crystal  symmetry  method  remark  result
tetragonal Ca2Pd3Al4Si  P-4m2, #115  r2SCAN  -  main component V_zz of the EFG tensor at Ca 1.70 ×10²¹ V/m²; electric field gradient asymmetry η at the calcium nucleus 0.39; size of the Ca NMR quadrupolar coupling C_Q 1.67 MHz; highest Ca NQR frequency 0.353 MHz; main component V_zz of the EFG tensor at Si -3.21 ×10²¹ V/m²; electric field gradient asymmetry η at the silicon nucleus 0.00
orthorhombic YAgZn2  Cmcm, #63  r2SCAN  -  44 component of the elastic stiffness tensor in Voigt notation 18.8 GPa; 55 component of the elastic stiffness tensor in Voigt notation 42.3 GPa; 66 component of the elastic stiffness tensor in Voigt notation 12.6 GPa
orthorhombic RbSr2RuO5  Immm, #71  r2SCAN shifted to the HSE06 gap  -  direct optical absorption onset E_onset at 1 μm⁻¹ 2.87 eV; computed absorption onset energy minus bandgap 0.17 eV; direct optical absorption onset E_onset at 10 μm⁻¹ 2.93 eV; 589 nm absorption coefficient due to k-conserving transitions 0.00 per μm; ideal solar cell efficiency for a 0.5 μm thick absorber with direct absorption only 5.8 %
orthorhombic TeSeO4  Pmmn, #59  r2SCAN+rVV10 shifted to the HSE06 gap  -  n_∞ 2.10; electronic dielectric constant 4.43; n(589 nm) 2.18; zero-frequency electronic birefringence Δn(0) 0.315; birefringence at 589 nm 0.363; Abbe number V_d 20
Y2CoSn4  Amm2  r2SCAN  metallic, and in good metals electrons carry most of the heat  Pugh's ratio B/G 2.01; speed of sound (longitudinal) 4.08 km/s; v_t 2.23 km/s; mean sound velocity v_m 2.49 km/s; T_Debye 258 K; theoretical minimum κ_L 0.58 W m⁻¹ K⁻¹
Ta6Ru5Rh  C2/m  r2SCAN  -  main component V_zz of the EFG tensor at Rh 8.07 ×10²¹ V/m²; electric field gradient asymmetry η at the rhodium nucleus 0.19
orthorhombic Ce2Cl5F2  Cmmm, #65  HSE06  -  computed band-gap energy 0.26 eV
rhombohedral Tl3NbSe3S  R3m, #160  r2SCAN+rVV10  -  electron mass m* in the basal (ab) plane 1.1 m_0; electron effective mass m_e* along the c direction 2.4 m_0
tetragonal KBe4P3  P4/mmm, #123  r2SCAN  -  r²SCAN bandgap excluding SOC 1.05 eV
tetragonal BaPtGa3  I4mm, #107  r2SCAN  -  reflectance at 450 nm 50 %; reflectance at 550 nm 65 %; reflectance at 633 nm 70 %; reflectance at 650 nm 71 %
orthorhombic Ca2AuGe3  Fmmm, #69  r2SCAN  -  reflectance dip wavelength 690 nm; dip reflectivity R_dip 39 %
La4CoCu  P21/m  r2SCAN  -  size of the Cu NMR quadrupolar coupling C_Q 24.2 MHz; highest Cu NQR frequency 12.3 MHz